Computed values

| compound | symmetry | method | computed onset–gap separation (E$_{onset}$ − E$_{gap}$) [eV] | photon energy hν at the 10 per micron onset of direct absorption [eV] | optical absorption coefficient for vertical transitions at a wavelength of 589 nm [per μm] | η$_{max}$ of an ideal 0.5 μm thick solar cell (direct transitions only) [%] |
|---|---|---|---|---|---|---|
| orthorhombic La$_{3}$Se$_{6}$Y | Pnnm | r2SCAN+rVV10 shifted to the HSE06 gap | 0.65 | 2.89 | 1.7 | 16.1 |
| orthorhombic AsCaNa | Pnma | r2SCAN shifted to the HSE06 gap | 0.07 | 2.42 | 2.1 | 23.8 |
| orthorhombic GeLi$_{4}$Se$_{4}$ | Cmcm | r2SCAN shifted to the HSE06 gap | 0.42 | 3.38 | 0.00 | 7.2 |
| triclinic C$_{18}$H$_{20}$MnN$_{4}$O$_{8}$ | P$\bar{1}$ | r2SCAN+rVV10 shifted to the HSE06 gap | 0.04 | 2.13 | 0.00 | 15.6 |
| orthorhombic BaLu$_{2}$S$_{4}$ | Pnma | r2SCAN shifted to the HSE06 gap | 0.89 | 4.11 | 0.00 | 1.9 |
| orthorhombic BaCuScSe$_{3}$ | Cmcm | r2SCAN shifted to the HSE06 gap | 0.70 | 2.86 | 0.82 | 16.0 |
| triclinic C$_{12}$H$_{10}$BiI$_{3}$N$_{2}$ | P$\bar{1}$ | r2SCAN+rVV10 shifted to the HSE06 gap | 0.03 | 3.09 | 0.00 | 7.7 |
| monoclinic PaRb$_{2}$Se$_{4}$Sr | P2/m | r2SCAN+rVV10 shifted to the HSE06 gap | 0.35 | 4.43 | 0.00 | 7.4 |
| monoclinic K$_{2}$PaSe$_{3}$ | C2/m | r2SCAN+rVV10 shifted to the HSE06 gap | 0.06 | 4.53 | 0.00 | 6.6 |
| triclinic Sc$_{2}$Te$_{3}$ | P$\bar{1}$ | r2SCAN+rVV10 shifted to the HSE06 gap | 0.63 | 1.81 | 20 | 14.2 |
| tetragonal Ca$_{3}$CdN$_{2}$O | P4/mmm | r2SCAN shifted to the HSE06 gap | 1.55 | 2.92 | 0.29 | 3.7 |
| AgNiSbS3 | P212121 | r2SCAN shifted to the HSE06 gap | 0.17 | 2.11 | 8.8 | 23.4 |
| trigonal AgAuF$_{6}$Pt | P$\bar{3}$1c | r2SCAN shifted to the HSE06 gap+SOC | 0.40 | 2.92 | 0.00 | 6.7 |
| monoclinic FeO$_{6}$PoSr | C2 | r2SCAN+U shifted to the HSE06 gap | 0.10 | 2.31 | 4.3 | 16.9 |
| triclinic Cr$_{14}$MoO$_{24}$ | P$\bar{1}$ | r2SCAN+U shifted to the HSE06 gap | 0.07 | 4.22 | 2.2 | 19.6 |
| triclinic LuPSe$_{4}$ | P$\bar{1}$ | r2SCAN+rVV10 shifted to the HSE06 gap | 0.45 | 3.19 | 0.64 | 15.0 |